Computed values

Compound; Space group; Case; Functional; Remark; Result
potassium tantalum oxide (KTaO3); Pm-3m; mode I cleavage on (100), cubic perovskite phase, separation between atomic layers spaced 2.00 Å, K/O outer layer on one fracture face and Ta/O outer layer on the other; r²SCAN; may depend on the slab's thickness; largest atomic magnetic moment (rigidly separated, far apart) 0.31 μB
HZO (HfZrO4); Pc; native O interstitial (O_i), spin magnetic moments of 0 and 1 μB in charge states 0 and -1, respectively; DD-r2SCAN; "a lower electronic state was found; one charge is never the lowest (negative U); such values missed their lab check"; vertical photoionization energy (electron release from charge -1) 6.14 eV
SiMe3Cl adsorbed on fluorinated α-Al2O3(1-102), with 8.2 terminal F and 8.2 bridging F per nm²; -; undissociated, 0.82 molecules/nm²; HSE06-D3//r2SCAN+rVV10; "not checked against measurements; the surface is metastable, as it has a lower form; a bond of the surface opens"; adsorption energy (negative if bound) -1.20 eV
initially bare W(110), then modified (added H: 1.2 per nm²); -; recoil ejection of WH from the surface, kick along the outward normal to the group WH as a whole with ligands that it shared with its neighbours, which has 10 W-W and 2 H-W bonds to the surface and whose W lies 1.10 Å below the highest atom, 0.85 nm² cell at 0 K; r2SCAN molecular dynamics; not checked against measurements; "outward kinetic energy left to the W once it has escaped (estimated after a recoil of 10.74 eV) 0.05 eV; outward kinetic energy left to the W once it has escaped (estimated after a recoil of 15.6 eV) 5.12 eV"
reaction Co(Me-amd)2(g) + 5/4 SiH4(g) → Co(s) + 5/4 [CH3][N]1[SiH]2[N]([CH3])[C]12[CH3](g) + 3/2 CH2NH(g) + 3/2 CH4(g); -; Me-amd: N,N'-dimethylacetamidinate; rev-vdW-DF2; this method missed its lab check, putting depositions too far uphill; "electronic reaction energy -0.32 eV; reaction free energy with each gas at 1 bar (200 °C) -1.68 eV; reaction free energy with each gas at 1 bar (300 °C) -1.97 eV; reaction free energy with each gas at 1 bar (400 °C) -2.27 eV"
α-quartz SiO2(10-10) with 7.6 vicinal silanols per 100 Å²; -; "etch step (*O)SiF3 + HF(g) + NH3(g) → *OH + NH3(g) + SiF4(g) (HF breaking the last Si-O back bond, with NH3 as the proton's relay; once the site has reacted with 2 HF), 1.31 nm² surface cell"; r2SCAN+rVV10; -; "zero-point correction to the transition-state energy (relative to the separated reactants) 0.18 eV; zero-point correction to the reaction energy (from the separated reactants to the separated products) 0.07 eV"
chlorine-terminated Ge(001)-2×1 surface; -; "reaction SiH2Cl2(g) + Cl* → H* + SiHCl3(g) (exchange with a surface group; the two bonds swap partners) at a surface Sn atom next to Ge, 2.56 nm² surface cell"; transition-state theory on rev-vdW-DF2//r2SCAN+rVV10; not checked against measurements; "log10 of the rate of crossing the barrier in s⁻¹ (from the gas at 1 Torr, per free site, 300 °C) -8.1; log10 of the rate of crossing the barrier in s⁻¹ (from the gas at 1 Torr, per free site, 400 °C) -6.7; log10 of the rate of crossing the barrier in s⁻¹ (from the gas at 1 Torr, per free site, 500 °C) -5.7; log10 of the rate constant of crossing the barrier in s⁻¹ (from the adsorbed state, 300 °C) 1.7; log10 of the rate constant of crossing the barrier in s⁻¹ (from the adsorbed state, 400 °C) 3.2; log10 of the rate constant of crossing the barrier in s⁻¹ (from the adsorbed state, 500 °C) 4.3"
hexagonal lanthanum(III) oxide; -; Si–F complex (Si_La–F_O), charge +1, spin 1/2, on the O site with 6 La at a mean 2.73 Å, about C1 symmetry, nucleus: F with 5 La at 2.55 to 2.89 Å, part of the defect, 2.73 Å from the atom with the most spin; r2SCAN on HSE06 geometries; "this charge is never the stable one; the cell is far too small for this state; in a test radical the isotropic part was over 25% off the all-electron value"; "isotropic ¹⁹F hyperfine coupling a 3.35 MHz; axial ¹⁹F hyperfine coupling b (A∥ = a + 2b) -0.47 MHz"